Q: What does HSE06 ΔSCF on r2SCAN+rVV10 geometries give for a C atom (bonded to 2 H, O and C; one of 4 alike) of intact adsorbed Si(OEt)4 on clean α-Al2O3(0001) surface (at a coverage of 0.73/nm²) (remark: its lab check passed, but had no case like this)?
A: The E_B(C 1s) (adsorbate-free surface E_vac = 0, calibrated to one experimental line) is 292.16 eV.

Q: What does PBEsol ΔSCF on r2SCAN+rVV10 geometries give for a C atom (bonded to 2 H, C and Zn; one of 2 alike) of intact adsorbed ZnEt2 on β-Si3N4 (0001) with surface densities of 6.0 nm⁻² for NH2 and 6.0 nm⁻² for NH (at a coverage of 0.67/nm²) (remark: its lab check passed, but had no case like this)?
A: The E_B(C 1s) (adsorbate-free surface E_vac = 0, calibrated to one experimental line) is 287.37 eV.

Task: estimate the HSE06 ΔSCF on r2SCAN+rVV10 geometries result for a C atom (bonded to 2 H, N and C; one of 8 alike) of gaseous tetrakis(diethylamido)hafnium (Hf(NEt2)4) (isolated molecule) (remark: its lab check passed, but lacked some of these elements).
Answer: vacuum-referenced C 1s core-level binding energy calibrated against one experimental peak 290.65 eV and C 1s CLS relative to C coordinated to 4 H in an isolated CH4 molecule -0.19 eV

Q: What does PBEsol ΔSCF on r2SCAN+rVV10 geometries give for a C atom (in C6H16NSi; bonded to 3 H and C; one of 2 alike) of the adsorbed product of the step O-H* + SiMe3(NEt2) → O-SiMe2(NEt2)* + CH4 on SiO2(101) (α-cristobalite, single SiOH: 4.9 nm⁻²) (at a coverage of 0.61/nm²) (remark: its lab check passed, but had no case like this; the product may have lower forms)?
A: The E_B(C 1s) (adsorbate-free surface E_vac = 0, calibrated to one experimental line) is 290.31 eV.

Q: What does RPBE ΔSCF on r2SCAN+rVV10 geometries give for a C atom (in C4H9S; bonded to 2 H and 2 C; the lower in binding energy of 2 such) of reacted BuSH (split into C4H9S (on Mo) and H (on Mo)) on bare (110)-oriented molybdenum surface (at a coverage of 0.89/nm²) (remark: its lab check passed, but had no case like this; other products may be lower)?
A: The C 1s binding energy (referenced to the Fermi level, calibrated to one measured line) is 284.88 eV.

Q: What does PBEsol ΔSCF on r2SCAN geometries give for a C atom (bonded to 5 Ta at 2.16 to 2.31 Å; in the electrode's outer plane) in a stack of TaC(001)/m-HfO2(001)/TaC(001) stack (remark: atoms' shifts narrowly missed their lab check; one small model of the interface)?
A: The C 1s binding energy relative to the Fermi level, calibrated to one measured line is 282.73 eV, the relative C 1s binding energy (mean line inside the electrode set to zero) is -0.61 eV, the ΔE_B(C 1s, initial state) relative to the electrode interior mean is -0.51 eV and the final-state contribution to the C 1s core-level shift relative to the mean line inside the electrode is -0.10 eV.

Task: estimate the RPBE ΔSCF on r2SCAN+rVV10 geometries result for a C atom (bonded to H and 2 C; one of 3 alike) of gaseous tris(acetylacetonato)indium (In(acac)3) (isolated molecule) (remark: its lab check passed, but lacked some of these elements).
Answer: vacuum-referenced C 1s core-level binding energy calibrated against one experimental peak 289.32 eV and C 1s CLS relative to C coordinated to 4 H in an isolated CH4 molecule -1.52 eV

Task: estimate the RPBE ΔSCF on r2SCAN+rVV10 geometries result for a C atom (bonded to 3 H and Si; one of 3 alike) of intact adsorbed SiHMe3 on clean C54-TiSi2(001) (at a coverage of 0.64/nm²) (remark: its lab check passed, but had no case like this; the thin slab distorts; the surface is metastable, as it has a lower form; at best metastable, as a reacted form is lower; the hole is probably overscreened in this small cell).
Answer: C 1s binding energy (referenced to the Fermi level, calibrated to one measured line) 285.04 eV

Task: estimate the PBEsol ΔSCF on r2SCAN+rVV10 geometries result for a C atom (bonded to H, 2 C and Ru, and to Ru of the surface) of intact adsorbed Ru(EtCp)2 on 0.25 ML O(hcp)/Ru(0001)-(2×2) (at a coverage of 0.99/nm²) (remark: its lab check passed, but had no case like this).
Answer: C 1s binding energy (referenced to the Fermi level, calibrated to one measured line) 284.56 eV

Q: What does RPBE ΔSCF on r2SCAN+rVV10 geometries give for a C atom (bonded to 3 H and Zn; one of 2 alike) of intact adsorbed ZnMe2 on clean (110) surface of RuAl (at a coverage of 1.00/nm²) (remark: its lab check passed, but had no case like this; at best metastable, as a reacted form is lower)?
A: The C 1s binding energy (referenced to the Fermi level, calibrated to one measured line) is 283.32 eV.

Task: estimate the r2SCAN ΔSCF on r2SCAN+rVV10 geometries result for a C atom (in C5HF6O2; bonded to 3 F and C; one of 2 alike) of reacted hexafluoroacetylacetone (enol) (split into C5HF6O2 (on Zr) and H (on O)) on hydroxylated monoclinic ZrO2(-111) surface (4.5 bridging OH/nm²) (at a coverage of 0.75/nm²) (remark: its lab check passed, but had no case like this; other products may be lower).
Answer: E_B(C 1s) (adsorbate-free surface E_vac = 0, calibrated to one experimental line) 297.45 eV

Q: What does PBEsol ΔSCF on r2SCAN+rVV10 geometries give for a C atom (in CH4O2S, which has no bond to the surface; bonded to 3 H and S) of reacted MeSO3H (split into CH4O2S (with no bond to the surface) and O (on Si)) on dimerized Si(100) (2×1) fully covered by OH/H pairs, one per dimer, with the OH groups in line along one side of the row (at a coverage of 0.85/nm²) (remark: its lab check passed, but had no case like this; other products may be lower)?
A: The E_B(C 1s) (adsorbate-free surface E_vac = 0, calibrated to one experimental line) is 289.59 eV.

Q: What does r2SCAN ΔSCF on r2SCAN+rVV10 geometries give for a C atom (bonded to 3 H and C; one of 3 alike) of gaseous pivalic acid (tBuCOOH) (molecule in isolation)?
A: The vacuum-referenced C 1s core-level binding energy calibrated against one experimental peak is 290.68 eV, the C 1s CLS relative to C coordinated to 4 H in an isolated CH4 molecule is -0.16 eV, the C 1s BE shift, initial-state part (reference: C bonded to 4 H in gas-phase CH4) is 0.56 eV and the C 1s final-state shift (screening part only) vs. C bonded to 4 H in CH4(g) is -0.72 eV.

Task: estimate the PBEsol ΔSCF on r2SCAN+rVV10 geometries result for a C atom (bonded to H, O and 2 C) of intact adsorbed iPrOH on bare a-InGaZnO4 surface (at a coverage of 0.86/nm²) (remark: its lab check passed, but had no case like this; one small patch, and a learned potential made the glass).
Answer: E_B(C 1s) (adsorbate-free surface E_vac = 0, calibrated to one experimental line) 292.54 eV

Q: What does r2SCAN ΔSCF on r2SCAN+rVV10 geometries give for a C atom (bonded to 2 H, N and C) of gaseous N,N-dimethylpropylamine (NMe2Pr) (molecule in isolation)?
A: The vacuum-referenced C 1s core-level binding energy calibrated against one experimental peak is 291.04 eV, the C 1s CLS relative to C coordinated to 4 H in an isolated CH4 molecule is 0.20 eV, the C 1s BE shift, initial-state part (reference: C bonded to 4 H in gas-phase CH4) is 1.07 eV and the C 1s final-state shift (screening part only) vs. C bonded to 4 H in CH4(g) is -0.87 eV.

Q: What does r2SCAN ΔSCF on r2SCAN+rVV10 geometries give for a C atom (bonded to 2 H, N and C; one of 4 alike) of gaseous tetrakis(ethylmethylamido)zirconium (Zr(NEtMe)4) (molecule in isolation) (remark: its lab check passed, but lacked some of these elements)?
A: The vacuum-referenced C 1s core-level binding energy calibrated against one experimental peak is 290.78 eV, the C 1s CLS relative to C coordinated to 4 H in an isolated CH4 molecule is -0.06 eV, the C 1s BE shift, initial-state part (reference: C bonded to 4 H in gas-phase CH4) is 1.07 eV and the C 1s final-state shift (screening part only) vs. C bonded to 4 H in CH4(g) is -1.13 eV.